Simulation summary

* zinc thioaluminate (I-4, No. 82): r2SCAN bulk modulus of elasticity 51.5 GPa
* Ga2P3O9F3 (P63/m): r2SCAN shifted to the HSE06 gap energy at which direct absorption first reaches 1 per micrometre 7.94 eV, calculated excess of the optical onset over the energy gap 0.77 eV, energy at which direct absorption first reaches 10 per micrometre 8.52 eV, direct-transition absorption coefficient α(589 nm) 0.00 per μm, theoretical maximum power conversion efficiency of a 0.5 μm thick solar cell from direct absorption 0.0 %
* Ta5CrMn4 (P4/mmm): r2SCAN normalized volume derivative of the magnetic moment, (V/M)(dM/dV) 4.70, bulk modulus of elasticity 241 GPa
* Sr2VF6 (P2_1/c, No. 14): r2SCAN+U Js 0.26 T
* TlNiTc2O8 (C2/m, No. 12): HSE06 calculated bandgap 0.00 eV
* SrYAgS3 (C2/m): r2SCAN mh* (∥ b) 0.33 m0, c-axis hole effective mass 0.69 m0, hole effective mass perpendicular to the bc plane 29 m0
* YAg4Zn2 (I4/mmm, No. 139): r2SCAN color coordinate L* 84, CIE a* -1, CIE b* 11, CIELAB chroma 11
* NH4MnAs3S6 (R3, No. 146): r2SCAN number of electrons in occupied 4s states per As atom 1.8, band center ε_4s − E_VBM of occupied As states -10.56 eV, number of electrons in occupied 4p states per As atom 2.4, band center ε_4p − E_VBM of occupied As states -3.79 eV, number of electrons in occupied 3p states per S atom 4.5, band center ε_3p − E_VBM of occupied S states -2.71 eV
* CuGaCr4S8 (F-43m, No. 216): r2SCAN bulk modulus K 97 GPa
* LaBi2Sb2 (Cmcm, No. 63): r2SCAN+rVV10 mean Bader basin volume V_Bader of La 23.8 Å^3, mean Bader basin volume V_Bader of Bi 33.1 Å^3, mean Bader basin volume V_Bader of Sb 33.8 Å^3
* Cs4NdAc3S8 (R-3m, No. 166): r2SCAN+rVV10 electron DOS effective mass 0.85 m0, 300 K effective density of conduction-band states NC 2e+19 per cm³, E_CB2 − E_CB1 0.02 eV, hole effective mass 1.9 m0, density-of-states mass md* for holes 6.2 m0, effective valence band density of states (300 K) 3.9e+20 per cm³
* Hf3TiC2Se2 (P3m1, No. 156): r2SCAN resistivity–mean free path product along the worst axis 65.0 ×10⁻¹⁶ Ω m²